Sr₄Pd₂Bi₅ (P2/m) was studied in r2SCAN+rVV10, where its reflectance at a wavelength of 450 nm equals 50 %, its reflectance at a wavelength of 550 nm equals 46 %, its reflectance at a wavelength of 633 nm equals 46 % and its reflectance at a wavelength of 650 nm equals 46 %.
Sc₂GaN (R3̄m) was studied in DFT-r2SCAN, where its reflectance at a wavelength of 450 nm equals 40 %, its reflectance at a wavelength of 550 nm equals 47 %, its reflectance at a wavelength of 633 nm equals 45 % and its reflectance at a wavelength of 650 nm equals 45 %.
Within DFT-r2SCAN, Ni₅GaB₂ (Immm) is found to have a reflectance at a wavelength of 450 nm of 48 %, a reflectance at a wavelength of 550 nm of 53 %, a reflectance at a wavelength of 633 nm of 60 % and a reflectance at a wavelength of 650 nm of 62 %.
Within DFT-r2SCAN, Ir₂HfIn (I4/mmm) is found to have a reflectance at a wavelength of 450 nm of 50 %, a reflectance at a wavelength of 550 nm of 46 %, a reflectance at a wavelength of 633 nm of 55 % and a reflectance at a wavelength of 650 nm of 57 %.
BaMg₂AuIn (I4mm) was studied in DFT-r2SCAN, where its reflectance at a wavelength of 450 nm equals 65 %, its reflectance at a wavelength of 550 nm equals 61 %, its reflectance at a wavelength of 633 nm equals 62 % and its reflectance at a wavelength of 650 nm equals 61 %.
Within DFT-r2SCAN, W₂Ni₆Ru (C2/m) is found to have a reflectance at a wavelength of 450 nm of 63 %, a reflectance at a wavelength of 550 nm of 64 %, a reflectance at a wavelength of 633 nm of 63 % and a reflectance at a wavelength of 650 nm of 63 %.
Within DFT-r2SCAN, La₃YNi₈ (R3m) is found to have a reflectance at a wavelength of 450 nm of 57 %, a reflectance at a wavelength of 550 nm of 57 %, a reflectance at a wavelength of 633 nm of 55 % and a reflectance at a wavelength of 650 nm of 55 %.
Within DFT-r2SCAN, Ba2AgAu (Pmc21) is found to have a reflectance at a wavelength of 450 nm of 43 %, a reflectance at a wavelength of 550 nm of 48 %, a reflectance at a wavelength of 633 nm of 53 % and a reflectance at a wavelength of 650 nm of 54 %.
Within DFT-r2SCAN, Y₈CN₃S₃ (R3̄m) is found to have a reflectance at a wavelength of 450 nm of 17 %, a reflectance at a wavelength of 550 nm of 24 %, a reflectance at a wavelength of 633 nm of 25 % and a reflectance at a wavelength of 650 nm of 27 %.
FeRhIr (I4mm) was studied in DFT-r2SCAN, where its reflectance at a wavelength of 450 nm equals 72 %, its reflectance at a wavelength of 550 nm equals 73 %, its reflectance at a wavelength of 633 nm equals 74 % and its reflectance at a wavelength of 650 nm equals 74 %.
Y₂Ga₅ (C2/m) was studied in DFT-r2SCAN, where its reflectance at a wavelength of 450 nm equals 55 %, its reflectance at a wavelength of 550 nm equals 52 %, its reflectance at a wavelength of 633 nm equals 52 % and its reflectance at a wavelength of 650 nm equals 53 %.
Within DFT-r2SCAN, FeZn₃ (P6₃/mmc) is found to have a reflectance at a wavelength of 450 nm of 50 %, a reflectance at a wavelength of 550 nm of 55 %, a reflectance at a wavelength of 633 nm of 56 % and a reflectance at a wavelength of 650 nm of 56 %.
Within DFT-r2SCAN, Sr₂PtGa₁₀ (I4/mmm) is found to have a reflectance at a wavelength of 450 nm of 59 %, a reflectance at a wavelength of 550 nm of 56 %, a reflectance at a wavelength of 633 nm of 55 % and a reflectance at a wavelength of 650 nm of 55 %.
Within DFT-r2SCAN, TbRh₃B₂ (P6/mmm) is found to have a reflectance at a wavelength of 450 nm of 48 %, a reflectance at a wavelength of 550 nm of 53 %, a reflectance at a wavelength of 633 nm of 58 % and a reflectance at a wavelength of 650 nm of 60 %.
SrIrAl₂ (R3m) was studied in DFT-r2SCAN, where its reflectance at a wavelength of 450 nm equals 46 %, its reflectance at a wavelength of 550 nm equals 56 %, its reflectance at a wavelength of 633 nm equals 60 % and its reflectance at a wavelength of 650 nm equals 60 %.
Within r2SCAN+rVV10, In₂BiTe (R3̄m) is found to have a reflectance at a wavelength of 450 nm of 59 %, a reflectance at a wavelength of 550 nm of 71 %, a reflectance at a wavelength of 633 nm of 64 % and a reflectance at a wavelength of 650 nm of 63 %.
Sc₄Pd₂Ga₅ (P2/m) was studied in DFT-r2SCAN, where its reflectance at a wavelength of 450 nm equals 49 %, its reflectance at a wavelength of 550 nm equals 52 %, its reflectance at a wavelength of 633 nm equals 60 % and its reflectance at a wavelength of 650 nm equals 62 %.
CoGa₂Al₆ (Immm) was studied in DFT-r2SCAN, where its reflectance at a wavelength of 450 nm equals 66 %, its reflectance at a wavelength of 550 nm equals 56 %, its reflectance at a wavelength of 633 nm equals 51 % and its reflectance at a wavelength of 650 nm equals 50 %.
Within DFT-r2SCAN, La₂AgAl₄Si₃ (P4̄m2) is found to have a reflectance at a wavelength of 450 nm of 55 %, a reflectance at a wavelength of 550 nm of 58 %, a reflectance at a wavelength of 633 nm of 61 % and a reflectance at a wavelength of 650 nm of 62 %.
Ni8GeP2 (Immm) was studied in DFT-r2SCAN, where its reflectance at a wavelength of 450 nm equals 46 %, its reflectance at a wavelength of 550 nm equals 55 %, its reflectance at a wavelength of 633 nm equals 60 % and its reflectance at a wavelength of 650 nm equals 61 %.
Within DFT-r2SCAN, CrIr₈ (I4/mmm) is found to have a reflectance at a wavelength of 450 nm of 72 %, a reflectance at a wavelength of 550 nm of 72 %, a reflectance at a wavelength of 633 nm of 71 % and a reflectance at a wavelength of 650 nm of 70 %.
Within DFT-r2SCAN, CaYRhPt (F-43m) is found to have a reflectance at a wavelength of 450 nm of 47 %, a reflectance at a wavelength of 550 nm of 53 %, a reflectance at a wavelength of 633 nm of 61 % and a reflectance at a wavelength of 650 nm of 64 %.
BaSr₂CaNi (P4/mmm) was studied in DFT-r2SCAN, where its reflectance at a wavelength of 450 nm equals 55 %, its reflectance at a wavelength of 550 nm equals 49 %, its reflectance at a wavelength of 633 nm equals 50 % and its reflectance at a wavelength of 650 nm equals 52 %.
Within DFT-r2SCAN, AgAu₄Zn (C2/m) is found to have a reflectance at a wavelength of 450 nm of 43 %, a reflectance at a wavelength of 550 nm of 82 %, a reflectance at a wavelength of 633 nm of 89 % and a reflectance at a wavelength of 650 nm of 90 %.
ScMgPd₂Ga₂ (P3̄m1) was studied in DFT-r2SCAN, where its reflectance at a wavelength of 450 nm equals 44 %, its reflectance at a wavelength of 550 nm equals 44 %, its reflectance at a wavelength of 633 nm equals 65 % and its reflectance at a wavelength of 650 nm equals 67 %.
HfTi2NiRh2Al3 (Amm2) was studied in DFT-r2SCAN, where its reflectance at a wavelength of 450 nm equals 55 %, its reflectance at a wavelength of 550 nm equals 54 %, its reflectance at a wavelength of 633 nm equals 55 % and its reflectance at a wavelength of 650 nm equals 55 %.
YPt2Ge (Cmcm) was studied in DFT-r2SCAN, where its reflectance at a wavelength of 450 nm equals 49 %, its reflectance at a wavelength of 550 nm equals 48 %, its reflectance at a wavelength of 633 nm equals 48 % and its reflectance at a wavelength of 650 nm equals 48 %.
Within DFT-r2SCAN, Ta₄Ir₅Zn (P4/mmm) is found to have a reflectance at a wavelength of 450 nm of 54 %, a reflectance at a wavelength of 550 nm of 51 %, a reflectance at a wavelength of 633 nm of 47 % and a reflectance at a wavelength of 650 nm of 46 %.
Ta3Nb3Sb2 (Pmm2) was studied in DFT-r2SCAN, where its reflectance at a wavelength of 450 nm equals 57 %, its reflectance at a wavelength of 550 nm equals 55 %, its reflectance at a wavelength of 633 nm equals 54 % and its reflectance at a wavelength of 650 nm equals 55 %.
Ti₂Rh₃Ir₃ (Pmmm) was studied in DFT-r2SCAN, where its reflectance at a wavelength of 450 nm equals 67 %, its reflectance at a wavelength of 550 nm equals 65 %, its reflectance at a wavelength of 633 nm equals 62 % and its reflectance at a wavelength of 650 nm equals 62 %.
Within DFT-r2SCAN, Sr₂Au₇Ga₂ (C2/m) is found to have a reflectance at a wavelength of 450 nm of 58 %, a reflectance at a wavelength of 550 nm of 65 %, a reflectance at a wavelength of 633 nm of 68 % and a reflectance at a wavelength of 650 nm of 69 %.
Within DFT-r2SCAN, ZrPd12In3 (P4/mmm) is found to have a reflectance at a wavelength of 450 nm of 56 %, a reflectance at a wavelength of 550 nm of 67 %, a reflectance at a wavelength of 633 nm of 65 % and a reflectance at a wavelength of 650 nm of 64 %.